{"formula": "amorphous In-Ga-Zn oxide (In:Ga:Zn = 4:1:1)", "case": "H atom (neighbours In at 1.78 Å (which has 4 O), In at 1.93 Å (4 O); nearest O at 2.32 and 2.37 Å; H at 2.16 Å) at an O vacancy holding two H (charge 0; as two H on metals; the missing O was bonded to 3 In; nearest metals In at 2.1 Å, In at 2.2 Å, In at 2.2 Å, In at 3.0 Å and In at 3.4 Å)", "xc": "HSE06 on r²SCAN geometries", "remark": "such values missed their lab check, which had only other elements; a learned potential made the glass", "quadrupolar coupling C_Q(²H) [MHz]": 0.079, "η (EFG)": 0.12}
{"formula": "amorphous indium gallium zinc oxide with an atomic ratio of In:Ga:Zn = 5:1:3", "case": "H atom (of a hydroxyl; nearest O at 0.994 and 1.68 Å; its O has Ga at 1.97 Å (which has 4 O), In at 2.16 Å (5 O), Zn at 2.35 Å (5 O)) at interstitial H (charge +1; as a hydroxyl; nearest metals Ga at 2.3 Å, In at 2.5 Å, Ga at 2.8 Å, In at 2.9 Å and Zn at 3.0 Å)", "xc": "r²SCAN", "remark": "such values missed their lab check, which had only other elements; a learned potential made the glass; includes a lasting rearrangement of the glass", "quadrupolar coupling C_Q(²H) [MHz]": 0.210, "η (EFG)": 0.11}
{"formula": "amorphous indium gallium zinc oxide with an atomic ratio of In:Ga:Zn = 1:4:1", "case": "H atom (of a hydroxyl; nearest O at 1.041 and 1.43 Å; its O has Zn at 2.09 Å (which has 4 O), In at 2.13 Å (5 O), Zn at 2.22 Å (5 O)) at interstitial H (charge -1; as a hydroxyl; nearest metals Zn at 2.4 Å, Ga at 2.5 Å, In at 2.6 Å, Zn at 2.7 Å and Zn at 2.7 Å)", "xc": "LAK on r²SCAN geometries", "remark": "such values missed their lab check, which had only other elements; a learned potential made the glass; it may ionize in a larger cell; metals trap two of the electrons, and in HSE06 such forms are almost never as stable as charge +1", "quadrupolar coupling C_Q(²H) [MHz]": 0.111, "η (EFG)": 0.10}
{"formula": "amorphous Ga-Zn oxide (Ga:Zn = 1:1)", "case": "H atom (neighbours Zn at 1.65 Å (which has 3 O), Zn at 1.79 Å (4 O); nearest O at 2.67 and 2.68 Å) at interstitial H (charge -1; as H on metal; nearest metals Zn at 1.6 Å, Zn at 1.8 Å, Ga at 2.8 Å, Zn at 2.9 Å and Zn at 2.9 Å)", "xc": "LAK on r²SCAN geometries", "remark": "such values missed their lab check, which had only other elements; a learned potential made the glass; usually not the lowest form at this charge", "quadrupolar coupling C_Q(²H) [MHz]": 0.065, "η (EFG)": 0.21}
{"formula": "amorphous In-Zn-O with In:Zn = 1:3", "case": "H atom (neighbours Zn at 1.76 Å (which has 4 O), Zn at 1.78 Å (4 O), In at 2.34 Å (5 O); nearest O at 2.77 and 2.77 Å) at an O vacancy holding one H (charge +1; as H on metal; the missing O was bonded to 1 In and 3 Zn; nearest metals Zn at 1.8 Å, Zn at 2.0 Å, In at 2.4 Å, Zn at 2.5 Å and Zn at 3.0 Å)", "xc": "r²SCAN", "remark": "such values missed their lab check, which had only other elements; a learned potential made the glass", "quadrupolar coupling C_Q(²H) [MHz]": -0.030, "η (EFG)": 0.78}
{"formula": "amorphous In-Ga-Zn oxide (In:Ga:Zn = 3:1:1)", "case": "H atom (neighbours In at 1.90 Å (which has 5 O), In at 2.00 Å (5 O); nearest O at 2.51 and 2.57 Å) at interstitial H (charge -1; as H on metal; nearest metals In at 1.9 Å, In at 2.0 Å, Zn at 2.7 Å, Ga at 2.9 Å and In at 3.4 Å)", "xc": "HSE06 on r²SCAN geometries", "remark": "such values missed their lab check, which had only other elements; a learned potential made the glass; usually not the lowest form at this charge", "quadrupolar coupling C_Q(²H) [MHz]": 0.038, "η (EFG)": 0.64}
{"formula": "amorphous Ga-Zn oxide (Ga:Zn = 1:5)", "case": "H atom (neighbours Ga at 1.62 Å (which has 3 O), Zn at 1.89 Å (3 O); nearest O at 2.74 and 2.78 Å) at an O vacancy holding one H (charge +1; as H on metal; the missing O was bonded to 2 Ga and 1 Zn; nearest metals Ga at 1.7 Å, Zn at 2.0 Å, Ga at 2.9 Å, Zn at 3.1 Å and Ga at 3.4 Å)", "xc": "r²SCAN", "remark": "such values missed their lab check, which had only other elements; a learned potential made the glass", "quadrupolar coupling C_Q(²H) [MHz]": 0.062, "η (EFG)": 0.33}
{"formula": "a-InGaZnO4 (cooling rate 3 K/ps)", "case": "H atom (neighbours Zn at 1.59 Å (which has 4 O), Ga at 1.74 Å (4 O); nearest O at 2.36 and 2.46 Å) at interstitial H (charge -1; as H on metal; nearest metals Zn at 1.6 Å, Ga at 1.7 Å, Zn at 3.0 Å, Ga at 3.2 Å and In at 3.3 Å)", "xc": "LAK on r²SCAN geometries", "remark": "such values missed their lab check, which had only other elements; a learned potential made the glass; usually not the lowest form at this charge", "quadrupolar coupling C_Q(²H) [MHz]": 0.092, "η (EFG)": 0.16}
{"formula": "amorphous indium gallium zinc oxide with an atomic ratio of In:Ga:Zn = 2:1:3", "case": "H atom (of a hydroxyl; nearest O at 0.985 and 1.70 Å; its O has Ga at 1.89 Å (which has 5 O), Zn at 1.95 Å (4 O)) at interstitial H (charge -1; as a hydroxyl; nearest metals Zn at 2.4 Å, Zn at 2.5 Å, Ga at 2.5 Å, In at 2.8 Å and Ga at 3.0 Å)", "xc": "LAK on r²SCAN geometries", "remark": "such values missed their lab check, which had only other elements; a learned potential made the glass; metals trap two of the electrons, and in HSE06 such forms are almost never as stable as charge +1; includes a lasting rearrangement of the glass", "quadrupolar coupling C_Q(²H) [MHz]": 0.223, "η (EFG)": 0.12}
{"formula": "amorphous In-Ga-O with In:Ga = 1:5", "case": "H atom (of a hydroxyl; nearest O at 0.986 and 1.62 Å; its O has Ga at 1.86 Å (which has 4 O), In at 2.11 Å (6 O)) at interstitial H (charge -1; as a hydroxyl; nearest metals Ga at 2.2 Å, Ga at 2.4 Å, In at 2.7 Å, In at 3.0 Å and Ga at 3.2 Å)", "xc": "HSE06 on r²SCAN geometries", "remark": "such values missed their lab check, which had only other elements; a learned potential made the glass; metals trap two of the electrons, and in HSE06 such forms are almost never as stable as charge +1; includes a lasting rearrangement of the glass", "quadrupolar coupling C_Q(²H) [MHz]": 0.224, "η (EFG)": 0.05}
{"formula": "amorphous In-Zn oxide (In:Zn = 1:5)", "case": "H atom (neighbours Zn at 1.80 Å (which has 3 O), In at 1.91 Å (4 O); nearest O at 3.01 and 3.05 Å) at an O vacancy holding one H (charge +1; as H on metal; the missing O was bonded to 1 In and 3 Zn; nearest metals In at 2.0 Å, Zn at 2.1 Å, Zn at 2.3 Å, Zn at 3.1 Å and Zn at 3.2 Å)", "xc": "LAK on r²SCAN geometries", "remark": "such values missed their lab check, which had only other elements; a learned potential made the glass", "quadrupolar coupling C_Q(²H) [MHz]": 0.035, "η (EFG)": 0.84}
{"formula": "amorphous indium gallium zinc oxide with an atomic ratio of In:Ga:Zn = 2:3:1", "case": "H atom (neighbours Ga at 1.53 Å (which has 3 O), Ga at 2.10 Å (5 O); nearest O at 2.30 and 2.45 Å) at an O vacancy with one H 3.9 Å away (charge -1; as H on metal; the missing O was bonded to 1 In, 2 Ga and 1 Zn; the metals nearest to the vacant site are Zn at 1.5 Å, Ga at 1.8 Å, Ga at 2.1 Å, Zn at 2.6 Å and In at 3.6 Å)", "xc": "HSE06 on r²SCAN geometries", "remark": "such values missed their lab check, which had only other elements; a learned potential made the glass; metals trap two of the electrons, and in HSE06 such forms are almost never as stable as charge +1", "quadrupolar coupling C_Q(²H) [MHz]": 0.090, "η (EFG)": 0.24}
{"formula": "amorphous Ga-Zn-O with Ga:Zn = 2:1", "case": "H atom (neighbours Ga at 1.60 Å (which has 3 O), Ga at 1.94 Å (4 O); nearest O at 2.40 and 2.60 Å) at an O vacancy with two H 3.4 and 5.8 Å away (charge +2; as one H on metal and a hydroxyl; the missing O was bonded to 2 Ga and 1 Zn; the metals nearest to the vacant site are Ga at 1.7 Å, Ga at 2.0 Å, Zn at 2.2 Å, Ga at 3.3 Å and Zn at 3.4 Å)", "xc": "r²SCAN", "remark": "such values missed their lab check, which had only other elements; a learned potential made the glass; includes a lasting rearrangement of the glass", "quadrupolar coupling C_Q(²H) [MHz]": 0.064, "η (EFG)": 0.34}
{"formula": "amorphous In-Ga-O with In:Ga = 3:1", "case": "H atom (of a hydroxyl; nearest O at 1.027 and 1.47 Å; its O has In at 2.23 Å (which has 6 O), In at 2.24 Å (5 O), In at 2.35 Å (6 O)) at interstitial H (charge -1; as a hydroxyl; nearest metals In at 2.3 Å, In at 2.4 Å, In at 2.7 Å, In at 2.9 Å and In at 2.9 Å)", "xc": "r²SCAN", "remark": "such values missed their lab check, which had only other elements; a learned potential made the glass; metals trap two of the electrons, and in HSE06 such forms are almost never as stable as charge +1", "quadrupolar coupling C_Q(²H) [MHz]": 0.134, "η (EFG)": 0.15}
{"formula": "amorphous In-Ga-Zn oxide (In:Ga:Zn = 1:2:1)", "case": "H atom (of a hydroxyl; nearest O at 0.983 and 1.79 Å; its O has Zn at 2.06 Å (which has 4 O), In at 2.20 Å (6 O), In at 2.32 Å (6 O)) at interstitial H (charge +1; as a hydroxyl; nearest metals Zn at 2.4 Å, Ga at 2.4 Å, In at 2.6 Å, In at 2.6 Å and In at 2.7 Å)", "xc": "LAK on r²SCAN geometries", "remark": "such values missed their lab check, which had only other elements; a learned potential made the glass", "quadrupolar coupling C_Q(²H) [MHz]": 0.234, "η (EFG)": 0.02}
{"formula": "amorphous indium gallium zinc oxide with an atomic ratio of In:Ga:Zn = 1:1:4", "case": "H atom (neighbours Ga at 1.63 Å (which has 3 O), Zn at 1.84 Å (3 O); nearest O at 2.80 and 2.82 Å) at an O vacancy holding two H (charge 0; as two H on metals; the missing O was bonded to 1 In, 1 Ga and 2 Zn; nearest metals Ga at 1.8 Å, Zn at 2.1 Å, In at 2.4 Å, Zn at 2.6 Å and Ga at 3.3 Å)", "xc": "HSE06 on r²SCAN geometries", "remark": "such values missed their lab check, which had only other elements; a learned potential made the glass", "quadrupolar coupling C_Q(²H) [MHz]": 0.064, "η (EFG)": 0.40}
{"formula": "amorphous In-Zn-O with In:Zn = 1:1", "case": "H atom (neighbours In at 1.80 Å (which has 5 O); nearest O at 2.74 and 2.76 Å) at interstitial H (charge -1; as H on metal; nearest metals In at 1.8 Å, In at 2.7 Å, Zn at 2.9 Å, In at 2.9 Å and Zn at 3.5 Å)", "xc": "HSE06 on r²SCAN geometries", "remark": "such values missed their lab check, which had only other elements; a learned potential made the glass; the structure isn't a minimum in HSE06; usually not the lowest form at this charge", "quadrupolar coupling C_Q(²H) [MHz]": 0.050, "η (EFG)": 0.02}
{"formula": "amorphous In-Zn oxide (In:Zn = 5:1)", "case": "H atom (of a hydroxyl; nearest O at 0.987 and 1.87 Å; its O has In at 2.17 Å (which has 6 O), In at 2.25 Å (6 O), In at 2.25 Å (5 O)) at interstitial H (charge +1; as a hydroxyl; nearest metals In at 2.6 Å, In at 2.7 Å, In at 2.7 Å, In at 2.8 Å and In at 2.8 Å)", "xc": "r²SCAN", "remark": "such values missed their lab check, which had only other elements; a learned potential made the glass", "quadrupolar coupling C_Q(²H) [MHz]": 0.228, "η (EFG)": 0.02}
{"formula": "amorphous In-Ga-O with In:Ga = 1:2", "case": "H atom (of a hydroxyl; nearest O at 1.003 and 1.67 Å; its O has Ga at 1.93 Å (which has 4 O), In at 2.28 Å (7 O)) at interstitial H (charge -1; as a hydroxyl; nearest metals Ga at 2.4 Å, In at 2.6 Å, Ga at 2.7 Å, Ga at 2.8 Å and Ga at 3.1 Å)", "xc": "r²SCAN", "remark": "such values missed their lab check, which had only other elements; a learned potential made the glass; metals trap two of the electrons, and in HSE06 such forms are almost never as stable as charge +1; includes a lasting rearrangement of the glass", "quadrupolar coupling C_Q(²H) [MHz]": 0.186, "η (EFG)": 0.05}
{"formula": "amorphous Ga2O3", "case": "H atom (neighbours Ga at 1.57 Å (which has 4 O); nearest O at 2.50 and 2.64 Å) at interstitial H (charge -1; as H on metal; nearest metals Ga at 1.6 Å, Ga at 2.5 Å, Ga at 3.0 Å, Ga at 3.2 Å and Ga at 3.3 Å)", "xc": "HSE06 on r²SCAN geometries", "remark": "such values missed their lab check, which had only other elements; a learned potential made the glass; usually not the lowest form at this charge; includes a lasting rearrangement of the glass", "quadrupolar coupling C_Q(²H) [MHz]": 0.073, "η (EFG)": 0.03}
{"formula": "amorphous In-Zn-O with In:Zn = 2:1", "case": "H atom (neighbours Zn at 1.74 Å (which has 3 O), In at 1.85 Å (4 O); nearest O at 2.65 and 2.78 Å) at interstitial H (charge -1; as H on metal; nearest metals Zn at 1.7 Å, In at 1.9 Å, Zn at 2.8 Å, Zn at 3.0 Å and Zn at 3.4 Å)", "xc": "HSE06 on r²SCAN geometries", "remark": "such values missed their lab check, which had only other elements; a learned potential made the glass; usually not the lowest form at this charge; includes a lasting rearrangement of the glass", "quadrupolar coupling C_Q(²H) [MHz]": 0.065, "η (EFG)": 0.25}
{"formula": "amorphous In-Ga-Zn oxide (In:Ga:Zn = 1:3:6)", "case": "H atom (neighbours Zn at 1.71 Å (which has 3 O), Zn at 1.74 Å (3 O); nearest O at 2.61 and 2.93 Å) at an O vacancy holding two H (charge 0; as two H on metals; the missing O was bonded to 4 Zn; nearest metals Zn at 1.8 Å, Zn at 2.1 Å, Zn at 2.4 Å, Zn at 2.8 Å and Ga at 3.4 Å)", "xc": "LAK on r²SCAN geometries", "remark": "such values missed their lab check, which had only other elements; a learned potential made the glass", "quadrupolar coupling C_Q(²H) [MHz]": -0.036, "η (EFG)": 0.63}
{"formula": "amorphous In-Ga-Zn oxide (In:Ga:Zn = 4:2:3)", "case": "H atom (neighbours Ga at 1.52 Å (which has 3 O); nearest O at 2.15 and 2.50 Å) at an O vacancy with one H 2.2 Å away (charge -1; as H on metal; the missing O was bonded to 2 In and 2 Ga; the metals nearest to the vacant site are In at 1.5 Å, Zn at 1.7 Å, In at 2.3 Å, Ga at 2.8 Å and Ga at 3.7 Å)", "xc": "r²SCAN", "remark": "such values missed their lab check, which had only other elements; a learned potential made the glass; metals trap two of the electrons, and in HSE06 such forms are almost never as stable as charge +1", "quadrupolar coupling C_Q(²H) [MHz]": 0.087, "η (EFG)": 0.01}
{"formula": "amorphous indium gallium zinc oxide with an atomic ratio of In:Ga:Zn = 10:1:1", "case": "H atom (neighbours In at 1.82 Å (which has 4 O), Zn at 2.16 Å (4 O); nearest O at 2.61 and 2.64 Å) at interstitial H (charge -1; as H on metal; nearest metals In at 1.8 Å, Zn at 2.2 Å, In at 2.8 Å, In at 3.2 Å and In at 3.2 Å)", "xc": "LAK on r²SCAN geometries", "remark": "such values missed their lab check, which had only other elements; a learned potential made the glass; usually not the lowest form at this charge; includes a lasting rearrangement of the glass", "quadrupolar coupling C_Q(²H) [MHz]": 0.050, "η (EFG)": 0.15}
{"formula": "amorphous In-Zn-O with In:Zn = 1:2", "case": "H atom (neighbours Zn at 1.71 Å (which has 3 O), In at 2.04 Å (4 O), In at 2.13 Å (5 O); nearest O at 2.66 and 2.67 Å) at an O vacancy holding one H (charge -1; as H on metal; the missing O was bonded to 3 In and 2 Zn; nearest metals In at 1.8 Å, Zn at 2.1 Å, In at 2.3 Å, In at 2.8 Å and Zn at 2.9 Å)", "xc": "HSE06 on r²SCAN geometries", "remark": "such values missed their lab check, which had only other elements; a learned potential made the glass; it may ionize in a larger cell; metals trap two of the electrons, and in HSE06 such forms are almost never as stable as charge +1; the sign means little, as η is near 1", "quadrupolar coupling C_Q(²H) [MHz]": 0.043, "η (EFG)": 0.90}
{"formula": "amorphous indium gallium zinc oxide with an atomic ratio of In:Ga:Zn = 3:2:1", "case": "H atom (neighbours Ga at 1.59 Å (which has 5 O); nearest O at 2.65 and 2.70 Å) at interstitial H (charge -1; as H on metal; nearest metals Ga at 1.6 Å, Ga at 2.9 Å, In at 3.0 Å, Zn at 3.5 Å and Ga at 3.5 Å)", "xc": "HSE06 on r²SCAN geometries", "remark": "such values missed their lab check, which had only other elements; a learned potential made the glass; usually not the lowest form at this charge", "quadrupolar coupling C_Q(²H) [MHz]": 0.068, "η (EFG)": 0.04}
{"formula": "amorphous In-Ga-O with In:Ga = 2:1", "case": "H atom (neighbours Ga at 1.83 Å (which has 5 O), In at 1.84 Å (4 O); nearest O at 2.66 and 2.67 Å) at an O vacancy holding one H (charge +1; as H on metal; the missing O was bonded to 2 In and 1 Ga; nearest metals In at 1.9 Å, Ga at 2.0 Å, In at 2.5 Å, In at 3.4 Å and In at 3.4 Å)", "xc": "r²SCAN", "remark": "such values missed their lab check, which had only other elements; a learned potential made the glass", "quadrupolar coupling C_Q(²H) [MHz]": 0.056, "η (EFG)": 0.20}
{"formula": "amorphous Ga-Zn-O with Ga:Zn = 5:1", "case": "H atom (of a hydroxyl; nearest O at 0.989 and 1.75 Å; its O has Ga at 1.88 Å (which has 5 O), Ga at 2.07 Å (5 O)) at interstitial H (charge -1; as a hydroxyl; nearest metals Ga at 2.3 Å, Ga at 2.6 Å, Ga at 2.7 Å, Zn at 3.0 Å and Ga at 3.2 Å)", "xc": "HSE06 on r²SCAN geometries", "remark": "such values missed their lab check, which had only other elements; a learned potential made the glass; metals trap two of the electrons; includes a lasting rearrangement of the glass", "quadrupolar coupling C_Q(²H) [MHz]": 0.227, "η (EFG)": 0.03}
{"formula": "amorphous In2O3", "case": "H atom (of a hydroxyl; nearest O at 0.978 and 2.55 Å; its O has In at 2.16 Å (which has 6 O), In at 2.19 Å (5 O), In at 2.63 Å (6 O); H at 1.60 Å) at two interstitial H from a split H2 (charge 0; as one H on metal and a hydroxyl; the metals nearest to either H are In at 1.9 Å, In at 2.1 Å, In at 2.6 Å, In at 2.6 Å and In at 3.1 Å)", "xc": "HSE06 on r²SCAN geometries", "remark": "such values missed their lab check, which had only other elements; a learned potential made the glass; includes a lasting rearrangement of the glass", "quadrupolar coupling C_Q(²H) [MHz]": 0.262, "η (EFG)": 0.05}